{"formula": "ZnMn2Te4", "sg": "Fd-3m", "xc": "r2SCAN+rVV10", "field gradient's asymmetry (Te)": 0.00}
{"formula": "Sc2FeC2", "sg": "Pnma", "xc": "DFT-r2SCAN", "field gradient Vzz (Fe) [×10²¹ V/m²]": -5.99, "field gradient's asymmetry (Fe)": 0.47}
{"formula": "monoclinic SnGe2Se6", "sg": "C2/c", "xc": "r2SCAN+rVV10", "volume [Å³/atom]": 28}
{"formula": "monoclinic CsYCrCl6", "sg": "C2", "xc": "r2SCAN+U+rVV10", "nearest neighbours (Cr–Cl) [Å]": 2.40, "nearest neighbours (Y–Cl) [Å]": 2.58, "nearest neighbours (Cs–Cl) [Å]": 3.41}
{"formula": "hexagonal Rb6KO4", "sg": "P63mc", "xc": "r2SCAN+rVV10", "energy of formation [eV/atom]": -1.1}
{"formula": "CaRh6Ge3Sb", "sg": "P-6m2", "xc": "DFT-r2SCAN", "resistivity times mean free path along worst axis [×10⁻¹⁶ Ω m²]": 24.2}
{"formula": "hexagonal GdNiZn", "sg": "P-62m", "xc": "DFT-r2SCAN", "plasma frequency [eV]": 2.84, "rms Fermi velocity [×10⁵ m/s]": 2.83, "resistivity times mean free path [×10⁻¹⁶ Ω m²]": 19.1, "lowest plasma frequency [eV]": 2.41, "highest plasma frequency [eV]": 3.54, "resistivity times mean free path along best axis [×10⁻¹⁶ Ω m²]": 13.4}
{"formula": "hexagonal FeInO3", "xc": "r2SCAN+U", "electron mass (in the ab plane) [m_e]": 2.0, "electron mass (along c) [m_e]": 31}
{"formula": "monoclinic ScCu2Zn2Ga2", "sg": "C2/m", "xc": "DFT-r2SCAN", "states at the Fermi level [per eV per atom]": 0.27}
{"formula": "tetragonal Pd5Pt4Au", "sg": "P4/mmm", "xc": "DFT-r2SCAN", "magnetisation [T]": 0.19, "spin polarisation at Fermi level [%]": -19}
{"formula": "Zr3Rh2PdZn3", "sg": "P-62m", "xc": "DFT-r2SCAN", "interband ε2 (3 eV)": 15, "interband ε2 (5 eV)": 8.8}
{"formula": "cubic Rb2AgRhCl6", "sg": "Fm-3m", "xc": "r2SCAN+rVV10", "volume [Å³/atom]": 25}
{"formula": "tetragonal HfAg4", "sg": "I4/m", "xc": "DFT-r2SCAN", "resistivity times mean free path along worst axis [×10⁻¹⁶ Ω m²]": 30.5}
{"formula": "VRh6Ir", "sg": "P4/mmm", "xc": "DFT-r2SCAN", "resistivity times mean free path along worst axis [×10⁻¹⁶ Ω m²]": 6.76}
{"formula": "K3CeBi3S8", "sg": "R-3m", "xc": "r2SCAN+rVV10", "field gradient Vzz (K) [×10²¹ V/m²]": -1.48, "field gradient's asymmetry (K)": 0.24, "quadrupole coupling size (K) [MHz]": 2.16, "highest NQR line (K) [MHz]": 1.09, "field gradient Vzz (Ce) [×10²¹ V/m²]": 6.29, "field gradient's asymmetry (Ce)": 0.00}
{"formula": "orthorhombic CsK2MgF5", "sg": "Immm", "xc": "DFT-r2SCAN", "field gradient Vzz (Cs) [×10²¹ V/m²]": 13.9, "field gradient's asymmetry (Cs)": 0.40, "quadrupole coupling size (Cs) [MHz]": 1.15, "highest NQR line (Cs) [MHz]": 0.243, "field gradient Vzz (K) [×10²¹ V/m²]": -1.54, "field gradient's asymmetry (K)": 0.48}
{"formula": "tetragonal Ti2VSn", "sg": "P4/mmm", "xc": "DFT-r2SCAN", "remark": "metallic, and in good metals electrons carry most of the heat", "electronic thermal conductivity by Wiedemann Franz at 300 K [W/(m K)]": 15, "bulk over shear modulus": 1.85, "longitudinal sound speed [km/s]": 5.51, "transverse sound speed [km/s]": 3.09, "mean sound speed [km/s]": 3.44, "Debye temperature [K]": 396, "minimum lattice thermal conductivity [W/(m K)]": 0.97}
{"formula": "rhombohedral La3YPt8", "sg": "R3m", "xc": "DFT-r2SCAN", "colour CIELAB (L*)": 80, "colour CIELAB (a*)": 1, "colour CIELAB (b*)": 4, "colour CIELAB (C*)": 4}
{"formula": "monoclinic Ni2IrTe4", "sg": "C2/m", "xc": "DFT-r2SCAN", "interband ε2 (0.5 eV)": 85, "interband ε2 (0.75 eV)": 58, "interband ε2 (1 eV)": 40, "interband ε2 (1.25 eV)": 29, "interband ε2 (1.5 eV)": 23, "interband ε2 (2 eV)": 16}
{"formula": "orthorhombic Y4Pt3Sn", "sg": "Pmm2", "xc": "DFT-r2SCAN", "energy of formation [eV/atom]": -1.2}
{"formula": "BaSr7Mo8O24", "sg": "P2", "xc": "r2SCAN+U", "hole mass (along b) [m_e]": 1.3, "hole mass (along c) [m_e]": 1.4}
{"formula": "tetragonal AuAlSe2", "sg": "P42/m", "xc": "r2SCAN+rVV10", "hole mass (in the ab plane) [m_e]": 1.0, "hole mass (along c) [m_e]": 0.43}
{"formula": "BaHfBr6", "sg": "C2/m", "xc": "r2SCAN+rVV10", "hole mass (along b) [m_e]": 0.91, "hole mass (at 8° from [101]) [m_e]": 4.9, "hole mass (at 18° from [10−1]) [m_e]": 6.7}
{"formula": "LaFeGa2", "sg": "Cmmm", "xc": "DFT-r2SCAN", "resistivity times mean free path along worst axis [×10⁻¹⁶ Ω m²]": 104}